Calculated properties

[r2SCAN meta-GGA] Ac1 B4 N1 O6 [Pmn21, No. 31], (010)-oriented surface: E_vac − E_VBM = 5.86 eV
[r2SCAN meta-GGA] Ag3 Br1 S1 [R-3c, No. 167]: formation enthalpy = -0.22 eV/atom